DFT results

Compound  Space group  Case  Functional  Remark  Result
adsorbed CO on Co/Si-terminated CoSi(100)  -  -  detailed balance with unit sticking on r²SCAN+rVV10//rev-vdW-DF2  the same calculation in rev-vdW-DF2 missed its lab check on binding energies; the slab's lower magnetic state isn't used  log₁₀ of the desorption rate coefficient in s⁻¹ at 200 °C -7.5; log₁₀ of the desorption rate coefficient in s⁻¹ at 300 °C -3.5; log₁₀ of the desorption rate coefficient in s⁻¹ at 400 °C -0.7
H atom transfer from adsorbed CH3CHCH2 to the Si-terminated CoSi2(111) surface, leaving CH3CHCH*  -  -  RPBE//rev-vdW-DF2  not checked against measurements  reaction energy relative to isolated adsorbed species, without coadsorbate interactions -0.30 eV
V_O near the a-Al2O3/a-SiO2 interface  -  distance to interface 2 = 3.0 Å, in a-SiO2, Si coordination number 2  HSE06  one site in one model  net spin magnetic moment in charge state +2 0.00 μ_B; shortest Si–Si internuclear distance across the vacancy with defect charge q = +2 5.13 Å
lone Al adatom at an A-type step edge on the Al(111) surface  -  -  transition-state theory on r²SCAN+rVV10  this method missed its lab check on barriers  hop frequency per pathway along the bottom of the step at 25 °C 630000 s⁻¹; hop frequency per pathway along the bottom of the step at 100 °C 1.6e+07 s⁻¹; hop frequency per pathway along the bottom of the step at 250 °C 6.2e+08 s⁻¹; hop frequency per pathway along the bottom of the step at 400 °C 4.8e+09 s⁻¹
gaseous TiCp(NH2)3  -  name: triamido(cyclopentadienyl)titanium  B2GP-PLYP-D3(BJ)//ωB97X-D3(BJ)  not checked against measurements  vertical IE 8.31 eV; adiabatic ionisation energy to the rearranged cation 8.06 eV; adiabatic electron affinity Eea 0.10 eV; negative-ion vertical detachment energy 0.60 eV
reduced-density amorphous InGaZnO4 (ρ = 4.75 g cm⁻³)  -  O atom (bonded to 1 Ga and 2 Zn; 3.70 Å from the defect) at an O vacancy (charge 0; the missing O was bonded to 1 In and 2 Ga; nearest metals Ga at 1.5 Å, In at 1.9 Å, Ga at 2.7 Å, Zn at 3.2 Å and Zn at 3.3 Å)  LAK on r²SCAN geometries  such values missed their lab check; a learned potential made the glass  ¹⁷O QCC (C_Q) 4.52 MHz
loss of O⁻ from gaseous WOBr2⁻ to give WBr2  -  -  ωB97M-V//ωB97X-D3(BJ)  not checked against measurements  dissociation energy D_0 8.17 eV
beta-Ga2O3  -  Te incorporated on the O sublattice, O sublattice position coordinated by 3 Ga atoms, mean separation 1.91 Å, total spin magnetization 1 μB (charge state +1), 0 μB (charge state 0)  HISS  one charge is never the lowest (negative U); this method missed its lab check  (+/0) defect level above the top of the valence band 2.63 eV; donor ionization energy (+/0) 2.76 eV
Si  -  interstitial C atom, charge +1, spin 1/2, about C2v symmetry, nucleus: Si with 4 Si at 2.34 to 2.36 Å, 5.32 Å from the atom with the most spin, mean of 4 alike  PBEsol on HSE06 geometries  another electronic state than HSE06's  N↑ − N↓ in the atom's Voronoi cell 0.009 electrons
V3B2  P4/mbm, #127  -  rev-vdW-DF2  not checked against measurements  Gf at 200 °C (harmonic phonon calculation) -0.704 eV/atom; Gf at 300 °C (harmonic phonon calculation) -0.697 eV/atom; Gf at 400 °C (harmonic phonon calculation) -0.690 eV/atom
lanthanum-doped HfO2/SiO2 on (001) silicon  -  Si atom (bonded to 3 Si at 2.35 to 2.40 Å; 0.0 Å from the defect's centre; 0.4 Å into the Si from the Si/SiO2 interface at the channel's upper face) at a Si dangling bond (backed by three Si) (charge -1; 0.4 Å into the Si from the Si/SiO2 interface at the channel's upper face) in a stack  HSE06 ΔSCF  atoms' shifts narrowly missed their lab check; one small model of the interface; the frozen core made Si's shifts 12% too large in test molecules  Si 2p binding energy shift with respect to the same atom without the defect -1.41 eV
CH2CCH2 adsorbed on the N-terminated (10-11) surface of ε-TaN  -  -  RPBE//rev-vdW-DF2  the same calculation in rev-vdW-DF2 missed its lab check on binding energies  harmonic-oscillator adsorption free energy at 10 Pa, 200 °C -0.97 eV; harmonic-oscillator adsorption free energy at 10 Pa, 300 °C -0.69 eV; harmonic-oscillator adsorption free energy at 10 Pa, 400 °C -0.41 eV
hexagonal SiC (4H, P6₃mc) with 3.0×10²¹ Ga atoms/cm³ occupying 6.25% of the C positions  -  neutral dopant in a periodic supercell, hexagonal site with 4 Si neighbors, undoped r2SCAN lattice parameters, 3m site symmetry, without SOC  LAK on r²SCAN geometries  not checked against measurements; another form is close in energy, and other methods may prefer it; the valence band edge is ill-defined  calculated mean energy of the second-lowest majority-spin impurity band in the gap (above the valence band edge) 1.58 eV; calculated bottom of the second-lowest majority-spin impurity band in the gap (above the valence band edge) 0.62 eV; calculated top of the second-lowest majority-spin impurity band in the gap (above the valence band edge) 2.37 eV; filling of the second-lowest majority-spin impurity band in the gap 80 %; share on Ga of the second-lowest majority-spin impurity band in the gap 36 %; contribution of the neighbors of Ga to the second-lowest majority-spin impurity band in the gap 31 %
B2 NiAl  Pm-3m  Ga on Al's site  r²SCAN  not checked against measurements  V_rel 0.3 Å³; slope of the defect formation energy versus biaxial strain in the (001) plane (tensile positive) -2 meV/%; strain derivative of the defect formation energy under uniaxial tension along [100] -1 meV/%
cubic BAs  -  Mo incorporated on the B sublattice, N_defect = 1e20 cm^-3, charge state -1, free-carrier scattering omitted  r²SCAN + T-matrix and Boltzmann transport  this method missed its lab check on dopants that give free carriers  lattice thermal conductivity κL at 300 K in the mass-only approximation for defect scattering 171 W m-1 K-1; lattice thermal conductivity at 300 K with defect scattering from force-constant changes only 163 W m-1 K-1
Lu-substituted GaN in the layered hexagonal phase, kept flat, with Lu at 16.7% cation-site occupancy  -  on a wurtzite-phase (0001) template at 0% epitaxial strain, single quasirandom Ga40Lu8N48 supercell  r²SCAN+rVV10  not checked against measurements  a lattice parameter 3.265 Å; c lattice parameter 5.048 Å